First-principles data

We ran r2SCAN on r2SCAN+rVV10 geometries on a surface Zr atom (bonded to 6 O, and to N of the adsorbate; 1.4 Å below the adsorbate-free surface's top heavy atom) beside intact adsorbed NF3 on clean m-ZrO₂(1̄11) (coverage 0.75 per nm²) (remark: at best metastable, as a reacted form is lower) and found that its Zr Bader charge (ground state) is 2.62 e and its Bader charge on Zr in the core-hole state, including the charge of the hole is 2.67 e.